HSE06-D3(BJ)//r²SCAN+rVV10 predicts that the reaction SbH3(g) → SbH2* + H* (dissociative adsorption) at the two atoms of one dimer (bare Si and bare Si) on otherwise Cl-terminated Si(001)-(2×1) (2.36 nm² cell) (remark: its k-points omit Γ, so the gap may be too wide) has a theoretical energy gap of the unreacted thin slab including surface states of 1.56 eV, an E_HOMO − E_vac of the slab before the reaction step of -6.32 eV, a slab LUMO energy relative to vacuum before the reaction step of -4.76 eV, a theoretical energy gap of the thin slab including surface states at the reaction's saddle point of 1.76 eV and a theoretical final-state thin-slab band gap (products adsorbed, surface states included) of 2.29 eV.
HSE06-D3(BJ)//r²SCAN+rVV10 predicts that the etch step (*O)3SiF + HCOOH(g) → (*O)2SiF(OCHO) + *OH (HCOOH breaking the Si-O back bond) on α-cristobalite SiO₂(101) slab terminated by 4.9 single Si–OH groups per nm² of surface (1.63 nm² cell) has a theoretical E_gap (thin slab, incl. surface states, before reaction) of 7.75 eV, an E_HOMO − E_vac of the slab before reaction of -9.15 eV, a lowest unoccupied level of the slab relative to the vacuum level before reaction of -1.40 eV and a theoretical electronic band gap of the product-adsorbed thin slab, with surface states included of 7.30 eV.